Computed values

| formula | symmetry | system | theory | remark | result |
|---|---|---|---|---|---|
| AgCu3O2 | #166 | - | MACE-MPA-0+D3(BJ) (machine-learned potential) | without LO-TO splitting | highest phonon wavenumber at q = 0 (without LO–TO splitting) 607 1/cm |
| GeBi3SbTe7 | #156 | P = 4 GPa | rev-vdW-DF2 | - | volume strain εV -8.305 % |
| AuTlI4 | P21/c | - | hybrid DFT (HSE06) | - | theoretical minimum vertical band gap 0.668 eV |
| Pt3NiSi4 | #6 | - | revPBE | - | enthalpy of formation -0.58 eV/atom |
| InGaAl2S6 | Cm | - | HSE06@PBE | - | theoretical minimum vertical band gap 3.293 eV |
| GaAlO3 | #8 | (001) biaxial strain, ε = -1.5% | DFT (PBEsol) | - | cell volume per atom 9.8 Å³ per atom |
| CdSnZnO3 | #25 | - | DFT (PBEsol) | - | cell volume per atom 17.0 Å³ per atom |
| CsP4F13 | #82 | lattice fixed to that of CsAs4F13 | HSE06@PBE | - | theoretical minimum vertical band gap 6.321 eV |
| Sr2NbPbO6 | P4/mmm | - | DFT (PBE) | - | N(EF) 0.087 states/eV per atom |
| Sc4Te2Se | #166 | - | DFT (r2SCAN) | - | mean density of states in a window of roughly ±0.2 eV centred on EF 0.904 states/eV per atom |
| In3Ga3P4Sb2 | #8 | - | DFT (PBEsol) | - | avg. NN distance at the P site (4 neighbors) 2.491 Å |
| AgCu | #156 | - | DFT (PBEsol) | - | mean density of states in a window of roughly ±0.2 eV centred on EF 0.289 states/eV per atom; Fermi velocity averaged over the Fermi surface 11.15 10⁵ m/s |